When the (11-20) facet of ordered Mg<sub>0.5</sub>Cd<sub>0.25</sub>Zn<sub>0.25</sub>Se [P3m1, no. 156] (t<sub>film</sub> = 6.3 Å) is calculated with DFT (r2SCAN), the E<sub>vac</sub> − E<sub>VBM</sub> is 6.12 eV.

When the (100) surface of Ru2Rh3Pt4 [C2/m] (5.5 Å film) is calculated with hybrid DFT (HSE06), the work function Φ is 5.02 eV.

When the (110) surface of Ba3O [Cmme] (6.0 Å film) is calculated with DFT (PBEsol), the surface energy per unit area is 0.37 J/m2.

When SrAg3Ga [I4mm] is calculated with hybrid DFT (HSE06) (remark: doubtful: it includes the strain energy of another functional's geometry), the ΔE<sub>f</sub> is -0.21 eV atom⁻¹.

When the (001) facet of AlGa<sub>3</sub>Zr<sub>3</sub> [C2/m, no. 12] (t<sub>film</sub> = 12.6 Å) is calculated with DFT-LDA, the work function Φ is 3.76 eV.

We ran DFT (PBEsol) on AuBa<sub>8</sub>Cu<sub>5</sub>Zn<sub>2</sub> [Fmm2, no. 42] and found that its mean separation ⟨d⟩ between copper and its 2 closest neighbors is 2.566 Å.

When the (11-20) facet of CaGe<sub>2</sub>LaNi<sub>4</sub> [P-6m2, no. 187] (t<sub>film</sub> = 6.1 Å) is calculated with DFT (PBEsol) (remark: doubtful), the near-Fermi-level density of states (DOS, window half-width ≈ 0.2 eV) is 0.640 states/eV per atom.

We ran DFT (r2SCAN) on Y substituting for Sr (12-fold site) in Sr2Ta2O7 [Cmcm] (1 in 8) (remark: doubtful: the result may have an error that comes from the set-up or the analysis) and found that its average bond length at the dopant site (12 nearest neighbors) is 2.734 Å.

We ran optB88-vdW on a (001) thin film of Ge<sub>4</sub>Ir<sub>2</sub>Ni (~11 Å thick, indexed on the ordered crystal's axes, outermost Ir replaced by Co) and found that its work function Φ is 4.55 eV.

We ran DFT (PBEsol) on Al<sub>3</sub>Ru<sub>2</sub> [Fmmm, no. 69] and found that its near-Fermi-level density of states (DOS, window half-width ≈ 0.4 eV) is 0.366 states/eV per atom.

When the (101) facet of Cu<sub>2</sub>V [I4/mmm, no. 139] (t<sub>film</sub> = 9.8 Å) is calculated with HISS, the work function Φ is 4.40 eV.

We ran LAK on ordered Si<sub>0.5</sub>Ge<sub>0.5</sub> [R3, no. 146] and found that its calculated widest DOS gap near the Fermi level E<sub>F</sub> is 0.966 eV and its calculated energy separation between the highest filled and lowest empty states is 0.966 eV. Measurements on Si0.5Ge0.5 (alloy, amorphous) find an optical gap of 1.45 eV (film, hydrogenated a-Si,Ge:H, about 50 at.% Ge, glow discharge, Tauc plot).

We ran hybrid DFT (HSE06) on Zn6SnO8 [Fm-3m] (remark: doubtful: two programs disagree under PBEsol) and found that its calculated E<sub>gap</sub> is 2.81 eV.

We ran hybrid DFT (HSE06) on a neutral vacancy on the Mg sublattice in Mg<sub>2</sub>Pt<sub>3</sub>Si [R-3m, no. 166] (24-atom cell, chemical potentials of the pure elements) (remark: doubtful: it includes the strain energy of another functional's geometry) and found that its E<sub>f</sub> is 2.04 eV.

When Ag<sub>2</sub>I<sub>6</sub>Tc [R-3, no. 148] is calculated with rVV10 (remark: without LO-TO splitting), the highest optical phonon frequency at Γ is 165 cm-1.

We ran r2SCAN+rVV10 on the (101) facet of Au<sub>4</sub>NiY<sub>5</sub> [P4/mmm, no. 123] (t<sub>film</sub> = 3.4 Å) and found that its near-Fermi-level density of states (DOS, window half-width ≈ 0.2 eV) is 1.310 states/eV per atom.

We ran DFT (PBEsol) on the (110) facet of AlY<sub>8</sub> [I4/mmm, no. 139] (t<sub>film</sub> = 14.8 Å) and found that its surface energy per unit area is 1.07 J/m2.

When the (11-20) surface of La3GeS2 [P-3m1] (8.5 Å film) is calculated with DFT-LDA, the near-Fermi-level density of states (DOS, window half-width ≈ 0.2 eV) is 0.526 states/eV per atom.

We ran MS1 on the (100) facet of HRbS [Cmcm, no. 63] (t<sub>film</sub> = 4.9 Å) (remark: doubtful: it includes the strain energy of another functional's geometry) and found that its surface energy per unit area is 0.15 J/m2.

When a N-on-O substitution (site 2 of 5) in O<sub>7</sub>WY<sub>3</sub> [C222<sub>1</sub>, no. 20] (substitution level 1/28) is calculated with DFT (r2SCAN), the ΔE<sub>sub</sub> is 1.74 eV.

When S substituting for As in K2SiAs2 [Ibam] (1 in 12) is calculated with optB86b-vdW (remark: doubtful: it includes the strain energy of another functional's geometry), the ΔE<sub>sub</sub> is -0.41 eV.

When the (010) facet of ordered Ta<sub>0.5</sub>Nb<sub>1.5</sub>C [Pmn2<sub>1</sub>, no. 31] (t<sub>film</sub> = 10.9 Å) is calculated with hybrid DFT (HSE06), the calculated E<sub>gap</sub> is 0.00 eV.

We ran DFT (r2SCAN) on N<sub>2</sub>Sc<sub>4</sub>Se<sub>3</sub> [C2/m, no. 12] (remark: doubtful) and found that its reciprocal of the direction-averaged inverse hole effective mass is 0.708 m₀.

We ran LAK on a Sn-on-S substitution in O<sub>3</sub>S [P2<sub>1</sub>/c, no. 14] (substitution level 1/8) (remark: doubtful) and found that its calculated widest DOS gap near the Fermi level E<sub>F</sub> is 2.121 eV.

We ran DFT (r2SCAN) on CNb<sub>2</sub> [P-3m1, no. 164] and found that its a-axis length is 3.133 Å and its length of lattice vector c is 4.981 Å. Experiment gives it a = 3.128, c = 4.974 Å (Mo2C type, pseudohexagonal).

We ran DFT (r2SCAN) on a neutral S-on-Se antisite defect (next to 1 Hg and 3 Zn) in HgSSe<sub>2</sub>Zn<sub>2</sub> [P3m1, no. 156] (simulation box of 24 atoms) and found that its calculated widest DOS gap near the Fermi level E<sub>F</sub> is 0.466 eV and its calculated energy separation between the highest filled and lowest empty states is 0.466 eV.

We ran DFT-LDA on a neutral Si-on-Co antisite defect in CoFeHfSi<sub>2</sub> [I-4m2, no. 119] (25-atom cell, chemical potentials of the pure elements) (remark: doubtful: it includes the strain energy of another functional's geometry) and found that its E<sub>f</sub> is 1.67 eV.

When Cs2NpBr6 [Fm-3m] is calculated with DFT (PBEsol), the net spin moment is 0.33 μ_B/atom.

We ran LAK on the (11-20) surface of SrAuP [P63/mmc] (4.3 Å film) (remark: doubtful: it includes the strain energy of another functional's geometry) and found that its surface energy per unit area is 0.72 J/m2.

We ran mBEEF on a Bi-on-Te substitution (next to 2 Ba, 1 Ca and 3 Sr) in ordered Ba<sub>0.25</sub>Sr<sub>0.5</sub>Ca<sub>0.25</sub>Te [P2/m, no. 10] (substitution level 1/16) and found that its total magnetization of the cell is 1 μ_B and its max. atomic spin moment m<sub>s</sub> is 0.338 μ_B.

We ran SevenNet-l3i5 (machine-learned potential) on Mn<sub>3</sub>P<sub>4</sub>Sc<sub>2</sub>Ti<sub>3</sub> [Pmm2, no. 25] and found that its atomic volume is 14.5 A^3/atom.

When the (001) facet of GaTi [I4<sub>1</sub>/amd, no. 141] (t<sub>film</sub> = 19.2 Å) is calculated with DFT (PBEsol), the surface energy per unit area is 1.58 J/m2.